DFT results

| crystal | case | method | remark | r(Mo-H) [Å] | shortest Mo–Mo bond length [Å] | max. Mo-Mo bond distance [Å] |
|---|---|---|---|---|---|---|
| bare (110)-oriented molybdenum surface | surface Mo atom (bonded to H and 10 Mo; level with the adsorbate-free surface's top heavy atom) beside reacted SiH2 (split into SiH (on Mo) and H (on Mo)), surface concentration Γ = 0.89 nm⁻² | r2SCAN+rVV10 | other products may be lower | 1.96 | 2.66 | 3.17 |